Simulation summary

Formula & Case & Theory & Remark & Result \\
\hline
cuprite Cu$_2$O & Sn replacing Cu (Sn$_{Cu}$) & HSE06 & spin-orbit coupling matters here, and is left out & (0/+1) donor level above the valence band 1.28 eV; (0/+1) donor level below the conduction band 0.75 eV \\
α-Al$_2$O$_3$ & Cu replacing Al (Cu$_{Al}$) & DD-RSH-CAM & less sure for a partly filled d or f shell; the host's gap may be too wide; this method missed its lab check & (0/+1) donor level above the valence band 1.49 eV; (0/+1) donor level below the conduction band 8.49 eV; (-1/0) acceptor level above the valence band 3.32 eV; (-1/0) acceptor level below the conduction band 6.66 eV; (-2/-1) double acceptor level above the valence band 7.31 eV; (-2/-1) double acceptor level below the conduction band 2.67 eV \\